With r2SCAN+rVV10, we obtain for the etch step (*Ge)2(*GeI)GeI + Br(g) → (*Ge)2GeIBr + *GeI• (Br• breaking the Ge-Ge dimer bond) on Ge(100)-(2×1):I with one I on each dimer atom (1.28 nm² slab cell) (remark: not checked against measurements; the radical is already chemically bound; without the halogen atom's spin-orbit coupling) a reactant adsorption energy before reaction (negative means binding) of -0.65 eV.
Calculations on the reaction Mg-O-H* + AlMe3 → Mg-O-AlMe2* + CH4 (next cycle's ligand exchange; following O-H* + MgCp2 → O-Mg(C5H5)* + CpH and then O-Mg(C5H5)* + H2O → O-Mg(OH)* + CpH; the grafted Mg is bonded to two O and one OH of the surface) on α-cristobalite SiO2(101) with a single-silanol density of 4.9 nm⁻² (A_cell = 1.63 nm²) with r2SCAN+rVV10 (remark: not checked against measurements; includes a rearrangement of the surface; other bonds change too; the reference surface relaxed to a lower form; the starting fragment isn't quite the equation's; the surface rearranged as it relaxed) yield an E_ads before reaction (negative = bound) of -1.56 eV.
Calculations on the ligand transfer F* + Si(CH3)3(NMe2) → NMe2* + SiF(CH3)3, which hands NMe2 to a top Si atom (originally bonded to 3 N and 1 F) on β-Si3N4(0001) with 6.0 F and 6.0 NH per nm² (1.50 nm² cell) with rev-vdW-DF2//r2SCAN+rVV10 (remark: not checked against measurements) yield a reactant adsorption energy before reaction (negative means binding) of -0.43 eV, a reaction energy from the separated reactants to the separated products of -0.10 eV, a reaction energy from the separated reactants to the adsorbed products, before desorption of -0.52 eV and a desorption energy of the gaseous reaction product of 0.42 eV.
Calculations on the reaction Si-H* + Zr(MeCp)2Me(OMe) → Si-Zr(MeCp)2(OMe)* + CH4 (ligand exchange on a hydrogen-ended surface) on H-terminated Si(100)-(2×1) with one H per dimer atom (A_cell = 1.18 nm²) with HSE06-D3(BJ)//r2SCAN+rVV10 (remark: not checked against measurements) yield an E_ads before reaction (negative = bound) of -0.82 eV, a reaction energy from separated reactants to separated products of -1.13 eV, a net energy change from isolated reactants to isolated products at the most favorable site examined of -1.64 eV, a reaction energy from isolated reactants to adsorbed products (before desorption) of -1.29 eV and a ΔE for desorption of the volatile product of 0.16 eV.
Calculations on the reaction O-H* + VO(OiPr)3 → O-VO(OiPr)2* + iPrOH (first ligand exchange) on (0001)-oriented α-Al2O3 with a hydroxylated surface, 15.3 bridge-bonded OH per nm² (in-plane supercell area 1.37 nm²) with ωB97M-V//r2SCAN+rVV10 (remark: not checked against measurements) yield a reactant adsorption energy (negative if bound) of -1.62 eV, a reaction energy from separated reactants to separated products of -0.66 eV, a reaction energy for the lowest-energy site found, between separated reactants and separated products of -0.81 eV, a reaction energy from separated reactants to adsorbed products, before desorption of -0.94 eV and an energy cost of desorbing the gaseous product from the surface of 0.28 eV.